Computed values

PBEsol with spin–orbit coupling predicts that YPt5Sb in P4/mmm has a highest phonon energy of 28 meV.

r²SCAN gives Pt2In3 in P-3m1 (absolute temperature 300 K) (remark: metallic, and in good metals electrons carry most of the heat; the lattice part leaves out scattering by electrons, so may be too high) an electronic thermal conductivity by Wiedemann Franz at 300 K of 80 W/(m K), a lattice thermal conductivity (a) of 2.0 W/(m K), a lattice thermal conductivity (b) of 2.0 W/(m K) and a lattice thermal conductivity (c) of 2.1 W/(m K).

r2SCAN and r2SCAN+rVV10 predicts that Cs2Cu2TiSe4 in P42/mcm has an electronic permittivity of 5.61, an ionic permittivity of 2.37, a refractive index of 2.37, a birefringence of 0.296, a reflectance below the gap of 0.165 and an electronic polarisability of 35.0 Å³ per formula unit.

HSE06 with spin–orbit coupling predicts that conduction-band electrons in AlF3 in Im-3 has a highest power factor over relaxation time (300 K) of 3.1 ×10¹⁰ W/(m K² s), a highest power factor over relaxation time (600 K) of 8.7 ×10¹⁰ W/(m K² s) and a highest power factor over relaxation time (900 K) of 16 ×10¹⁰ W/(m K² s).

r2SCAN with spin–orbit coupling gives Sr4ZrN4 in P-1 (remark: The undoped crystal's own electrons and holes change the coefficient by 10 μV/K or more up to 10¹⁸ per cm³ at 900 K, and the second set's often at heavier doping and lower temperature too. Those values hang on the gap, and on giving electrons and holes the same relaxation time. r2SCAN usually makes a gap too narrow. HSE06 gives these bands a gap of 1.76 eV) a undoped conductivity over relaxation time (best conducting, 900 K) of 0.0045 ×10¹⁸ per Ω m s, a undoped conductivity over relaxation time (second, 900 K) of 0.0036 ×10¹⁸ per Ω m s and a undoped conductivity over relaxation time (third, 900 K) of 0.0027 ×10¹⁸ per Ω m s.

r²SCAN predicts that FeNiAs in Pm (remark: has imaginary modes; without LO-TO splitting) has a highest zone-center phonon of 291 cm-1.

r2SCAN with spin–orbit coupling gives GeS in P21/m (remark: The undoped crystal's own electrons and holes change the coefficient by 10 μV/K or more up to 10¹⁹ per cm³ at 600 K and up to 10¹⁹ at 900 K, and the second set's often at heavier doping and lower temperature too. Those values hang on the gap, and on giving electrons and holes the same relaxation time. r2SCAN usually makes a gap too narrow. HSE06 gives these bands a gap of 0.47 eV) a undoped Seebeck coefficient (best conducting, 300 K) of -9 μV/K, a undoped Seebeck coefficient (best conducting, 600 K) of -7 μV/K, a undoped Seebeck coefficient (best conducting, 900 K) of 2 μV/K, a undoped Seebeck coefficient (second, 300 K) of -15 μV/K, a undoped Seebeck coefficient (second, 600 K) of -18 μV/K and a undoped Seebeck coefficient (second, 900 K) of -29 μV/K.

r²SCAN predicts that Y3AuO6 in P-1 (absolute temperature 300 K) has a lattice thermal conductivity (a) of 9.8 W/(m K), a lattice thermal conductivity (b) of 11 W/(m K) and a lattice thermal conductivity (c) of 7.4 W/(m K).